Simulation summary

Within optB88-vdW//rev-vdW-DF2, the reaction Ru(cod)(CO)3* + O* → Ru(cyclo[CCH2CH2CHCHCH2CH2CH])(CO)3* + OH* on Ru(0001) precovered with 7.5 O per nm² (1.59 nm² cell, cod: 1,5-cyclooctadiene) (remark: the same calculation in rev-vdW-DF2 missed its lab check on clean surfaces' barriers; the clean surface's cell may differ in width; the clean surface's value is doubtful) is found to have an energy of the transition state less that on the clean surface, both relative to the gas of 1.64 eV.
the reaction CH3CH2I* → CH2CH2I* + H* on Mo(110) precovered with 3.6 PF3 per nm² (1.12 nm² cell) was studied in RPBE//rev-vdW-DF2 (remark: the clean surface's value is doubtful; the saddle is mainly another motion than the bond's breaking; further bonds break past the saddle), where its energy of the transition state less that on the clean surface, both relative to the gas equals 0.24 eV.
Within RPBE//rev-vdW-DF2, Rh(CH2CHCH2)(CO)2* → Rh(CH2CHCH2)(CO)* + CO* on Rh(211) precovered with 7.5 O atoms/nm² (supercell area of 1.07 nm²) (remark: the layer rearranges into a higher form than its reference, and a lower one may exist; it binds differently on the clean surface) is found to have an energy of the transition state less that on the clean surface, both relative to the gas of 2.28 eV.